Computed values

Ba2CaTeO6, (110)-cut slab, thickness ≈ 12 Å | HISS+SOC | calculated smallest direct gap: 4.604 eV
theta-Al2Cu [I4/mcm], (101) surface, 9.4 Å film | LDA (remark: doubtful: it includes the strain energy of another functional's geometry) | surface energy: 1.4 J/m²